Calculated properties

formula	space group	system	functional	remark	ΔE_f [eV/atom]
C14H14N4Se4	P-1, #2	-	LDA	doubtful: it includes the strain energy of another functional's geometry	0.1
TaV2MoO6	R3	-	MS2	doubtful: it includes the strain energy of another functional's geometry	-2.3
Sc4PTeSeS	P2/m	-	r2SCAN	-	-1.8
K2Cd	P6/mmm, #191	-	HSE06	-	0.1
MnPt4Cu3	Pmmm, #47	-	HSE06	-	-0.4
C12H8Br2AuN4	P-1, #2	-	vdW-DF-cx	doubtful: it includes the strain energy of another functional's geometry	0.1
Ta8Ru3Cu5	P4mm	-	HSE06	-	-0.1
BaHTeI	P6_3mc, #186	-	LAK	-	-1.2
In6AlAs6Bi	R3m, #160	-	PBEsol+D3(BJ)	doubtful: it includes the strain energy of another functional's geometry	-0.1
Ni8SbP2	C2/m, #12	-	r2SCAN	-	-0.3
Cs3TiF6	I4/mmm, #139	-	PBEsol	-	-3.0
Zr3Sn	I-4, #82	-	r2SCAN	-	-0.4
Ba4Cu2Au	P1, #1	P1 atomic arrangement	PBEsol	-	-0.1
YTiPt2	P4/mmm, #123	-	AM05	doubtful: it includes the strain energy of another functional's geometry	-1.0
Ti4S6SeTe	P3m1, #156	-	PET-OMAD-S (machine-learned potential)	doubtful: it includes the strain energy of another functional's geometry	-1.3
TaCo	Cmcm, #63	-	PBEsol	-	-0.3